DFT results

At the PET-MAD-S 1.6 (machine-learned potential) level, hexagonal Si3Ti3VW in P6322 shows a bulk elastic modulus of 164 GPa.
At the GGA-PBE level, the (100) surface of AlSb in I-4m2 (8.2 Å film) shows a DOS within ~0.2 eV of EF of 0.477 states/eV per atom.
According to LDA, the (11-20) surface of rhombohedral ordered PbSe0.5Te0.5 in R-3m (6.8 Å thick film) has an electron work function of 4.66 eV.
According to EAM (force field), the (110) surface of orthorhombic Co2MoTi3 in Fmm2 (8.6 Å thick film) has a surface energy per unit area of 1.77 J m-2.